Within hybrid DFT (HSE06), Ba5Nb2O9(O2) in C2/c is found to have a calculated direct gap E_g^dir of 4.23 eV and a calculated E_g^SOC of 4.22 eV.